Simulation summary

| formula | system | theory | remark | atomic s spin population ρ_s in the PAW sphere [electrons] | p component of the local spin magnetization in the PAW sphere [electrons] |
|---|---|---|---|---|---|
| a-InGaZnO4 (cooling rate 270 K/ps) | O atom (neighbours Zn at 1.89 Å (which has 4 O), Zn at 1.90 Å (4 O), In at 2.06 Å (5 O); 2.43 Å from the defect) at interstitial H (charge 0; as H on metal; nearest metals Zn at 1.8 Å, In at 2.1 Å, In at 2.7 Å, Ga at 3.2 Å and In at 3.5 Å) | DFT-r2SCAN | a learned potential made the glass; the structure isn't a minimum in HSE06; this form is never the stable one in HSE06 | 0.004 | 0.119 |